Computed values

r2SCAN gives tetragonal La4Pd3O8 [I4/mmm] a V/N of 14.7 Å^3/atom.
r2SCAN predicts that hexagonal CaBe3O4 [P-62c] has a V/N of 9.7 Å^3/atom.
HSE06 predicts that hexagonal Ca3MnN3 [P6_3/m] has a V/N of 15.9 Å^3/atom.
r2SCAN+rVV10 gives K2Ba5S2 [P-3m1] a V/N of 52.9 Å^3/atom.